Sr2BiF2 in I4/mmm, (101) surface, 3.9 Å film | GGA-PBEsol | density of states within about 0.2 eV of the Fermi level 0.395 states/eV per atom
MgAg5Zn in P4/mmm, neutral Ag monovacancy (V_{Ag}) (12-fold site), 28-site supercell, all Δμ = 0 relative to the elemental phases | r2SCAN+D3(BJ)-ATM | formation energy 0.89 eV
UBN in Cmcm, (100) surface plane, 7.1 Å slab | optPBE-vdW (remark: doubtful: it includes the strain energy of another functional's geometry) | surface energy 2.64 J/m2
ordered Hf1.5Zr0.5Fe2Cu in P1 | LDA (remark: doubtful: it includes the strain energy of another functional's geometry) | energy of mixing from Zr2Fe2Cu and Hf2Fe2Cu in the C2/c structure 0.963 meV/atom
TiNi2Cu in P4/mmm, neutral Ti-on-Ni antisite, 32-atom cell | r²SCAN | mean outward shift of the defect site's first shell of neighbours 0.072 Å | largest shift of a host atom 0.105 Å
FeNiAs in P-62m | HSE (remark: not the ground state) | density of states within about 0.4 eV of the Fermi level 0.249 states/eV per atom | spin polarisation near the Fermi level 25.47 % | largest spin moment on one atom 3.074 μB
Au2Ag3 in R-3m, (10-11) surface plane, 9.9 Å slab | r²SCAN | mean distance to the nearest neighbour 2.831 Å | distance between the film's outermost nuclei 9.174 Å | shortest distance between two atoms 2.812 Å
BaY2Ag3, (110) slab, slab thickness of about 8 Å, surface indexed in the ordered cell | HSE | theoretical band gap 0.00 eV